DFT results

reaction Rh(EtCp)* → Rh(cyclo[C(CHCH3)CHCHCHCH])* + H* on Rh(111) precovered with 3.0 I per nm², in-plane cell area 1.01 nm² by harmonic transition-state theory on optB88-vdW//rev-vdW-DF2 (remark: the same calculation in rev-vdW-DF2 missed its lab check on clean surfaces' barriers) -> 200 °C forward rate constant, log10(k/s⁻¹) 3.7, 300 °C forward rate constant, log10(k/s⁻¹) 5.2, 400 °C forward rate constant, log10(k/s⁻¹) 6.4, log10 kb (s⁻¹ per site, unit coverages) at 300 °C 4.5
gaseous TiF4(NCMe)⁺, doublet, rearranged, cation of: (acetonitrile)tetrafluorotitanium by ωB97X-D3(BJ) -> shortest Ti–F distance 1.710 Å, distance between the titanium and nitrogen atoms 2.048 Å
amorphous In-Ga-Zn-O (In:Ga:Zn = 1:3:2), O atom (bonded to 2 Ga and 2 Zn; 3.46 Å from the defect) at an O vacancy holding one H (charge +1; as H on metal; the missing O was bonded to 2 In and 1 Ga; nearest metals Ga at 1.8 Å, In at 2.1 Å, In at 2.2 Å, Ga at 3.1 Å and Ga at 3.2 Å) by LAK on r2SCAN geometries (remark: such values missed their lab check; a learned potential made the glass) -> oxygen-17 quadrupolar coupling C_Q -1.97 MHz
gas-phase dissociative electron attachment e⁻ + SnMe(OMe)3 → Sn(OMe)3⁻ + CH3 by ωB97M-V//ωB97X-D3(BJ) (remark: not checked against measurements) -> 0 K thermochemical threshold energy -0.23 eV
the reaction Ru(chd)(CO)3* + O* → Ru(cyclo[CH2CHCHCHCHCH])(CO)3* + OH* on Ru(0001) precovered with 5.0 O per nm², 1.59 nm² cell, chd: 1,3-cyclohexadiene by rev-vdW-DF2 (remark: this method missed its lab check on clean surfaces' barriers) -> activation energy relative to the separately adsorbed reactants 1.42 eV
O-site F dopant in low-density a-InGaZnO₄ (5.53 g/cc), on O site, pre-defect bond distances to Zn/In/In = 1.96/2.05/2.07 Å, EC − EF = 0, w.r.t. ½F₂ and ½O₂ by HISS (remark: a learned potential made the glass; not checked against measurements; one site in one model; the ion has left its site, so it's more like an interstitial near a neutral vacancy) -> ΔEf (charge -1) -1.03 eV
hydroxylated α-Al2O3(0001), with 15.3 bridging OH per nm², ordered monolayer of the silanetriol C2H8O3Si (O-H* + R-Si(OH)3 → O-Si(OH)2R* + H2O, R = ethyl), 3.41 molecules per nm², 2 per cell by optB88-vdW on rev-vdW-DF2 geometries (remark: not checked against measurements; the silanes aren't cross-linked) -> grafting energy per molecule from the vapour onto the ungrafted surface (favourable when negative) -0.82 eV
Ge-doped t-Hf₀.₂₅Zr₀.₇₅O₂ (P42/nmc, 6.25% Ge on cation sites), fully relaxed Zr₂₃Hf₇Ge₂O₆₄ supercell, one special quasi-random structure by HSE06 on r2SCAN+rVV10 geometries (remark: the same calculation in r2SCAN+rVV10 missed its lab check) -> ΔE relative to the polar Pca2_1 phase -5.7 meV per formula unit
bare TiN(100) surface, bis(ethylcyclopentadienyl)ruthenium adsorbed on a full inhibitor layer of 1,2,4-triazole (bound by triazole → C2H2N3* + ½ H2; 5.6 per nm²), A = 1.78 nm² per cell by r2SCAN+rVV10 -> d(H_mol···N_inh), shortest 2.35 Å, Ru height of the precursor above the pristine layer's top heavy atom 3.9 Å, net Bader charge of the adsorbed molecule 0.30 e
Al1 Mo3 (Pm3̄n), Co substituting for Al by PBEsol + defect scattering theory (remark: not checked against measurements; the functionals differ widely) -> dilute-limit defect resistivity per at.% 36.9 μΩ cm per at.%
Si₃H₈(a) → SiH₃SiHSiH₃(a) + H(a) on the Si-terminated (110) face of Mo₃Si by r2SCAN+rVV10//rev-vdW-DF2 (remark: not checked against measurements; an adsorbate has partly split) -> reaction energy at infinite separation of the adsorbed species -0.28 eV
amorphous Ta₂O₅ film surface with an areal OH density of 4.7/nm², reaction O-H* + Mo(C6H6)2 → O-Mo(C6H6)(C6H6·H)*, A = 1.27 nm², P = 10 Pa by transition-state theory on rev-vdW-DF2//r2SCAN+rVV10 (remark: this method missed its lab check on sticking probabilities; a lower path may exist; one patch of a glass that a learned potential made; the slab has a lower form) -> Arrhenius Ea of the reaction from the adsorbed state at 250 °C 1.10 eV, log10[k(250 °C)/s⁻¹] for the adsorbed precursor state reacting 1.3, log10 of the reverse rate constant in s⁻¹ at 250 °C 2.1